Simulation summary

1. TiN(111) covered by a complete O layer continuing the N sublattice, with H on one third of the O atoms, reaction O-H* + Mo(cht)(CO)3 → O-Mo(CO)3(cht·H)* (Mo(cht)(CO)3 = tricarbonyl(cycloheptatriene)molybdenum), A = 0.93 nm², P = 10 Pa: transition-state theory on rev-vdW-DF2//r2SCAN+rVV10 (remark: this method missed its lab check on sticking probabilities; a higher saddle may lie on the way; a lower path may exist; a structure isn't fully relaxed; crowded by its periodic images) common logarithm of the rate coefficient for the reverse process (per second) at 250 °C 5.4
2. clean (001) surface of C54-type TiSi2, reaction Ru(EtCp)(dmpd) → C14H19Ru* + H* (by C-H scission; Ru(EtCp)(dmpd) = (2,4-dimethylpentadienyl)(ethylcyclopentadienyl)ruthenium), A = 1.57 nm², P = 10 Pa: transition-state theory on optB88-vdW//r2SCAN+rVV10 (remark: r2SCAN+rVV10 missed its lab check on sticking probabilities; a higher saddle may lie on the way; other bonds change too; the slab has a lower form; with estimated vibrations) common logarithm of the rate coefficient for the reverse process (per second) at 250 °C -1.9
3. clean tungsten (110) surface, reaction MoCl5 → MoCl4* + Cl* at a full inhibitor layer of 1-hexyne (bound by BuCCH → C6H9* + ½ H2; 5.4 per nm²), less one molecule per cell,, A = 1.48 nm², P = 10 Pa: transition-state theory on rev-vdW-DF2//r2SCAN+rVV10 (remark: not checked against measurements; an unconfirmed saddle; other bonds change too; the inhibitors move aside, over an unknown barrier; the top may be a constrained point on the way into the layer; with estimated vibrations) common logarithm of the rate coefficient for the reverse process (per second) at 400 °C 9.3
4. amorphous Ta2O5 at an OH density of 4.7 nm⁻², with the O-Ru(C5H5)* product of RuCp2 + O-H* → O-Ru(C5H5)* + CpH, reaction Ru(C5H5)* + H2 → RuH(C5H5)* + H* (with that H on an atom that held the fragment), A = 1.27 nm², P = 10 Pa: transition-state theory on rev-vdW-DF2//r2SCAN+rVV10 (remark: not checked against measurements; one patch of a glass that a learned potential made; the slab has a lower form) common logarithm of the rate coefficient for the reverse process (per second) at 250 °C 6.5
5. bare Ru(10-10), reaction RuO4 → RuO3* + O*, 0.92 nm² cell, gas at 10 Pa: transition-state theory on r2SCAN+rVV10 (remark: this method missed its lab check on sticking probabilities; a higher saddle may lie on the way; other bonds change too; r2SCAN+rVV10's magnetism here may be an artefact) common logarithm of the rate coefficient for the reverse process (per second) at 250 °C 9.7
6. clean cobalt (0001) surface, reaction CoCp2 → C10H9Co* + H* (by C-H scission; CoCp2 = bis(cyclopentadienyl)cobalt) at a full inhibitor layer of butanethiol (bound by BuSH → C4H9S* + ½ H2; 6.1 per nm²), less one molecule per cell,, A = 1.47 nm², P = 10 Pa: transition-state theory on rev-vdW-DF2//r2SCAN+rVV10 (remark: not checked against measurements; a higher saddle may lie on the way; an unconfirmed saddle; with estimated vibrations) common logarithm of the rate coefficient for the reverse process (per second) at 250 °C 7.8, base-10 logarithm of the reactive sticking coefficient, 250 °C -13.7
7. clean molybdenum (110) surface, reaction C8H17S* → C8H17* + S* at a full inhibitor layer of 1-octanethiol (bound by OctSH → C8H17S* + ½ H2; 5.9 per nm²), 1.54 nm² supercell: transition-state theory on optB88-vdW//r2SCAN+rVV10 (remark: r2SCAN+rVV10 missed its lab check on layers' densities and losses; the products may lie far above their lowest places; with estimated vibrations) common logarithm of the rate coefficient for the reverse process (per second) at 250 °C 8.6
8. wurtzite-type CoO(0001) surface with a bridging OH coverage of 5.7 nm⁻² (model of the native oxide of Co), reaction MoO2Cl2 → MoO2Cl* + Cl* at a full inhibitor layer of aniline (bound by aniline + OH* → C6H6N* + H2O; 3.6 per nm²), less one molecule per cell,, A = 1.40 nm², P = 10 Pa: transition-state theory on HSE06-D3(BJ)//r2SCAN+rVV10 (remark: not checked against measurements; from a constrained structure, not a true saddle; other bonds change too; the constraint may raise the top; with estimated vibrations) common logarithm of the rate coefficient for the reverse process (per second) at 400 °C 4.9
9. clean copper (111) surface, reaction C6H5S* + H2 → PhSH + H* at a full inhibitor layer of benzenethiol (bound by PhSH → C6H5S* + ½ H2; 5.4 per nm²), A = 1.48 nm², P = 10 Pa: transition-state theory on r2SCAN+rVV10 (remark: this method missed its lab check on layers' densities and losses; a higher saddle may lie on the way; may be too slow, as its settled product isn't used) common logarithm of the rate coefficient for the reverse process (per second) at 250 °C 7.8, base-10 logarithm of the reactive sticking coefficient, 250 °C -10.8
10. clean (110)-oriented NiAl surface, reaction HfCp(NMe2)3 → C11H22HfN3* + H* (by C-H scission; HfCp(NMe2)3 = (cyclopentadienyl)tris(dimethylamido)hafnium), A = 0.92 nm², P = 10 Pa: transition-state theory on r2SCAN+rVV10 (remark: this method missed its lab check on sticking probabilities) common logarithm of the rate coefficient for the reverse process (per second) at 250 °C 4.8, base-10 logarithm of the reactive sticking coefficient, 250 °C -5.6
11. hydroxylated hexagonal La2O3(0001) (10.0 OH/nm²), reaction MoO2Cl2 → MoO2Cl* + Cl*, A = 1.20 nm², P = 10 Pa: transition-state theory on HSE06-D3(BJ)//r2SCAN+rVV10 (remark: r2SCAN+rVV10 missed its lab check on sticking probabilities; a higher saddle may lie on the way; an unconfirmed saddle; other bonds change too; the product is barely a minimum; the slab has a lower form; the surface has many forms, and lower ones may exist; with estimated vibrations) common logarithm of the rate coefficient for the reverse process (per second) at 250 °C 12.2
12. pristine NiSi(010) in the Pnma setting, where b is the smallest lattice parameter, reaction [C4H9S]* + MoCl5 → Cl* + [C4H9S]MoCl4 at a full inhibitor layer of butanethiol (bound by BuSH → C4H9S* + H*; 4.4 per nm²), A = 1.13 nm², P = 10 Pa: transition-state theory on rev-vdW-DF2//r2SCAN+rVV10 (remark: not checked against measurements; each molecule is taken to wait as the bound ion; from a constrained structure, not a true saddle; other bonds change too; the products lie above the transition state; the slab has a lower form; with estimated vibrations) common logarithm of the rate coefficient for the reverse process (per second) at 400 °C 4.9
13. clean a-HfO2 surface, reaction Ru(tmm)(CO)3 → Ru(tmm)(CO)2* + CO (Ru(tmm)(CO)3 = tricarbonyl(trimethylenemethane)ruthenium), A = 1.19 nm², P = 10 Pa: transition-state theory on ωB97M-V//r2SCAN+rVV10 (remark: r2SCAN+rVV10 missed its lab check on sticking probabilities; one patch of a glass that a learned potential made) common logarithm of the rate coefficient for the reverse process (per second) at 250 °C 2.8, base-10 logarithm of the reactive sticking coefficient, 250 °C -7.0
14. GaN(0001), with OH on three in four of the top Ga atoms and H2O on the rest, reaction O-H* + Hf(NMe2)4 → O-Hf(NMe2)3* + HNMe2 (with further changes of bonds; Hf(NMe2)4 = tetrakis(dimethylamido)hafnium), 1.05 nm² cell, gas at 10 Pa: transition-state theory on optB88-vdW//r2SCAN+rVV10 (remark: r2SCAN+rVV10 missed its lab check on sticking probabilities; a lower path may exist; a lower, reacted state exists; other bonds change too; the polar slab has an unscreened field; the slab has a lower form) common logarithm of the rate coefficient for the reverse process (per second) at 250 °C 0.1
15. Cu2O(100) with 5.6×10¹⁴ cm⁻² bridging OH (copper native oxide model), reaction Ru(cymene)(chd) → C16H21Ru* + H* (by C-H scission, and then H2O leaves to the gas, taking the surface's OH with it; Ru(cymene)(chd) = (1,3-cyclohexadiene)(p-cymene)ruthenium), A = 1.43 nm², P = 10 Pa: transition-state theory on optB88-vdW//r2SCAN+rVV10 (remark: r2SCAN+rVV10 missed its lab check on sticking probabilities; a lower path may exist) common logarithm of the rate coefficient for the reverse process (per second) at 250 °C 12.1, base-10 logarithm of the reactive sticking coefficient, 250 °C -7.9
16. a-Si3N4 slab terminated by NH2 (4.3 nm⁻²) and NH (4.3 nm⁻²), reaction N-H* + HfCl4 → N-HfCl3* + HCl at a full inhibitor layer of (3-aminopropyl)triethoxysilane (bound by APTES → SiC9H22NO3* + H*; 1.7 per nm²), A = 1.16 nm², P = 10 Pa: transition-state theory on HSE06-D3(BJ)//r2SCAN+rVV10 (remark: not checked against measurements; its edge-sharing tetrahedra may be unusually reactive; one patch of a glass that a learned potential made; other bonds change too; the reference layer relaxed to a lower form; the slab has a lower form; with estimated vibrations) common logarithm of the rate coefficient for the reverse process (per second) at 250 °C 9.0, Arrhenius-form activation energy for release of the gaseous product from the surface at 250 °C 0.79 eV, log10(k_des/s⁻¹) of the gaseous product at 250 °C 8.1